First-principles data

When Lu on Hf's site next to Zr on Hf's site in monoclinic HfO2 (P21/c) (charge -1, atom: Lu with 7 O at 2.15 to 2.33 Å, part of the defect) is calculated with r2SCAN, the net Bader charge on Lu in the ground state is 2.20 e.